Calculated properties

According to DFT (r2SCAN), Li2CaAsP [I4mm] has an E_f of -1.0 eV atom⁻¹.
According to DFT (r2SCAN), Cu2SiSe3 [Cm] (Cm order with 50% unlike pairs) has an E_f of -0.3 eV atom⁻¹.